First-principles data

r2SCAN+rVV10 run on bare Cu2O(111), Si atom (bonded to 3 C and Cl) of intact adsorbed SiMe3Cl, coverage 0.81 per nm² (remark: another termination may be more stable; the surface is metastable, as it has a lower form; includes a rearrangement of the slab; at best metastable, as a reacted form is lower) finished: shortest bond length Si-C = 1.85 Å, longest bond length Si-C = 1.86 Å, bond length Si-Cl = 2.16 Å, height above the adsorbate-free surface's top heavy atom = 3.0 Å